crystal, symmetry, case, functional, remark, result
cubic SmTh3N4, Pm-3m, -, r2SCAN, 4f moments left out, net magnetic moment 0.00 μB/atom
tetragonal Hf2CoCuSn2, I-42d, "(001)-oriented surface, treated as non-magnetic", r2SCAN, may be polar, surface energy 1.98 J/m2
orthorhombic Mg5Nb5O17, Pnnm, -, r2SCAN, -, net magnetic moment 0.00 μB/atom
hexagonal Ce5Si3, P6_3/mcm, -, r2SCAN+rVV10, -, largest atomic moment 1.23 μB; magnetisation 0.42 T; size of the spin polarisation at Fermi level 66 %; lead of parallel spins over the best other order 31 meV per magnetic atom
HfSnO4, P2/c, -, r2SCAN, -, electron self-trapping energy 0.20 eV; depth of the self-trapped electron's level 1.52 eV; self-trapping energy of an electron on a metal or metalloid 0.20 eV
monoclinic Cd3Se2S, Cc, cobalt in an interstitial position, r2SCAN+rVV10, -, volume that one added Co atom takes up 16.2 Å³; change of the cell's net moment with one Co atom added 2.01 μB
orthorhombic LiLaPd2, Pmmn, (121)-oriented surface, r2SCAN, -, surface energy 0.90 J/m2
monoclinic LaSc3Te6, P2_1/c, -, r2SCAN+rVV10, -, shear modulus 25 GPa; Young's modulus 63 GPa
monoclinic Ge2Te3, C2/m, (001)-oriented surface, r2SCAN+rVV10, -, surface energy 0.12 J/m2
rhombohedral Ag3AuS2, R-3m, -, r2SCAN, -, computed band gap 1.96 eV
Cu2ZnSiTeSe3, Cm, (010) surface, the study of adsorption in HSE06 (starting from r2SCAN's structures), -, adsorption energy of O by HSE06 0.84 eV; adsorption energy of S by HSE06 0.17 eV; adsorption energy of O less that of S by HSE06 0.67 eV
cubic WIr7, Fm-3m, (110)-oriented surface, r2SCAN, -, surface energy 3.20 J/m2
orthorhombic Hf3Sn, Cmcm, (221)-oriented surface, r2SCAN+rVV10, -, surface energy 1.92 J/m2
C40 VSi2, P6422, "(0001) surface, slab: large", the study of adsorption in BEEF-vdW (on RPBE's structures), -, spread of the adsorption energy of CH3 over BEEF-vdW's ensemble 0.13 eV
rhombohedral Sr3MoO6, R-3, nitrogen replacing oxygen, "r2SCAN, against HSE06's band edges", -, "defect's donor level, below the conduction-band bottom 1.89 eV; depth of N's deepest level 1.89 eV; defect's acceptor level, above the valence-band top 2.03 eV"
ZnGa3ON3, P1, -, HSE06, -, computed least direct gap 2.61 eV; computed band gap with spin-orbit coupling 2.61 eV; density 5.98 g/cm³; energy above competing phases 33 meV/atom